Computed values

1. In<sub>5</sub>Co<sub>2</sub>Sc<sub>4</sub> (space group P2/m): r²SCAN shear modulus G 45.8 GPa, E 114 GPa, Poisson's ratio 0.25, volumetric mass density 6.45 g/cm3, K 76.0 GPa, A^U 0.32